Calculations on the band of the Hf-O stretch of OH bonded to Hf (the highest in wavenumber of 3 such; one mode per cell) at the reacting site before the step Hf-O-H* + AlMe3 → Hf-O-AlMe2* + CH4 (earlier: HfCl4 binds at O-H and loses Cl as HCl, then H2O replaces the grafted group's Cl with OH, releasing HCl (three times)) on SiO₂(101) (α-cristobalite, 4.9 single silanols/nm²) (cell area 1.6 nm²) with r2SCAN+rVV10 (remark: such values missed their lab check in r2SCAN+rVV10; less sure, as it couples to atoms that were held) yield a harmonic wavenumber of 702 cm-1 and a harmonic wavenumber with D in place of H of 679 cm-1.